First-principles data

We ran r²SCAN on HSE06 geometries on the Si-vacancy pair (Si_B–Va_B) in c-BN (charge -1, spin 1/2, about Cs symmetry, nucleus: B with 4 N at 1.52 to 1.59 Å, 1.52 Å from the atom with the most spin) (remark: in a test radical the isotropic part was over 25% off the all-electron value) and found that its ¹¹B isotropic HFCC is -22.8 MHz and its ¹¹B anisotropic hyperfine constant b (A∥ = a + 2b) is 2.77 MHz.